DFT results

| Crystal | Space group | Functional | Energy of formation [eV/atom] |
|---|---|---|---|
| Cd1 I2 O2 Pb2 | C2/m, No. 12 | r2SCAN+rVV10 | -1.10 |
| Au3 Ca5 | I4/mcm, No. 140 | r²SCAN | -0.71 |